Simulation summary

Task: estimate the DFT (PBEsol) result for Pt incorporated on the Ni sublattice (site 4 of 4) in Ni9GeSb2 (space group P4/mmm) (11.1% Pt-doped).
Answer: density of states N(E) averaged over approximately EF ± 0.4 eV 0.691 states/eV per atom